DFT results

1. Ba4In2Te2Se5 (space group No. 127), V_Ba center, site 4g at 0.15 0.66 0: r2SCAN+rVV10 with HSE06 band edges (remark: further charges may be stable) unpaired electrons (charge 0) 0.00, unpaired electrons (charge -1) 1, unpaired electrons (charge -2) 0.00